Y4BiAs2Se (P2/m), Ta substituting for Y (next to 3 As, 2 Bi and 1 Se), 1 in 16; r2SCAN; electronic DOS in a window of about ±0.4 eV centered on the Fermi energy 0.292 states/eV per atom
Sc6P2Te3S (P-1), As substituting for P, 1 in 6; PBEsol; electronic DOS in a window of about ±0.4 eV centered on the Fermi energy 0.443 states/eV per atom
Nb$_{5}$Al(010) (Cmmm, No. 65), 6.8-Å-thick slab; PBEsol; surface energy σ 2.72 J m⁻²
MgSc$_{2}$B$_{6}$(10$\bar{1}$0) (P6/mmm, No. 191), 14.0-Å-thick slab; r2SCAN; workfunction 3.77 eV
Au$_{3}$Cu(11$\bar{2}$0) (R$\bar{3}$m, No. 166), 5.7-Å-thick slab; PBEsol (remark: doubtful); electronic DOS in a window of about ±0.2 eV centered on the Fermi energy 0.301 states/eV per atom
Cu$_{7}$Zn (Fm$\bar{3}$m, No. 225), neutral Zn vacancy, 32-atom host supercell; HSE06; electronic DOS in a window of about ±0.4 eV centered on the Fermi energy 0.241 states/eV per atom
CoCu2Al, (11-20) film, about 8 Å thick, with Sn for the outermost Al; HSE06; electronic DOS in a window of about ±0.2 eV centered on the Fermi energy 0.276 states/eV per atom; spin polarization around the Fermi energy -0.63 %; maximum site-projected spin moment 1.919 μB
Pb$_{3}$SnS$_{4}$ (P2$_{1}$/m, No. 11); HSEsol; calculated bandgap energy 1.13 eV
Zr$_{3}$TiSeTe$_{7}$ (P3m1, No. 156), neutral Ti antisite on the Te site (site 6 of 7), 36-atom host supercell; MS-PBEl; electronic DOS in a window of about ±0.4 eV centered on the Fermi energy 0.556 states/eV per atom
CaPb$_{2}$Br$_{6}$, neutral Pb antisite on the Br site (next to 3 Pb) in a sheet, 27-atom host supercell; HSE06 (remark: doubtful); VBM depth below vacuum 5.62 eV
NiTaO$_{4}$ (I4$_{1}$md, No. 109); PBEsol (remark: doubtful); CBM effective mass 2.09 mₑ
Sr4Au2N (I4/mmm), (100) surface, 10.1 Å film; HSE06; workfunction 2.37 eV
Sr2AuAl (R3m), (11-20) surface, 6.7 Å film; r2SCAN; electronic DOS in a window of about ±0.2 eV centered on the Fermi energy 0.877 states/eV per atom
ZrGa$_{2}$Al(100) (I$\bar{4}$m2, No. 119), 3.9-Å-thick slab; HISS (remark: doubtful); electronic DOS in a window of about ±0.2 eV centered on the Fermi energy 0.314 states/eV per atom
TaPd$_{12}$Sn$_{3}$ (P4/mmm, No. 123); r2SCAN; electronic DOS in a window of about ±0.4 eV centered on the Fermi energy 0.279 states/eV per atom
Li2ScMnSe4 (P2/m); r2SCAN; electronic DOS in a window of about ±0.4 eV centered on the Fermi energy 0.225 states/eV per atom; spin polarization around the Fermi energy 93.00 %; maximum site-projected spin moment 4.090 μB